{"compound": "Ba11As4Se5", "space_group": "C2", "method": "DFT (r2SCAN)", "shear modulus [GPa]": 18, "Young's modulus [GPa]": 46}
{"compound": "Al2TeO6", "space_group": "Pnma", "method": "DD-r2SCANH with spin-orbit coupling", "calculated band gap [eV]": 6.47}